{"compound": "Li₂RaGeTeSe₃", "space_group": "Cm, No. 8", "method": "MS0", "computed band gap [eV]": 1.7}
{"compound": "monoclinic AlNbO4", "space_group": "C2/m", "system": "(001) surface, 18.5 Å film", "method": "DFT-r2SCAN", "mean distance to the nearest neighbour [Å]": 1.858, "distance between the film's outermost nuclei [Å]": 16.96, "shortest distance between two atoms [Å]": 1.788}
{"compound": "half-Heusler GdPdBi", "method": "DFT-r2SCAN", "magnetic moment [μB per atom]": 2.3}
{"compound": "Na₂H₂Ni₃P₂O₁₀", "space_group": "P-1, No. 2", "system": "As_O defect (site 3 of 4), substituted fraction x = 1/20", "method": "DFT (LDA)", "remark": "doubtful: the moment doesn't fit the electron count, so bands are partly filled on this k-mesh", "computed widest gap near the Fermi level [eV]": 0.311, "computed gap between filled and empty levels [eV]": 0.000}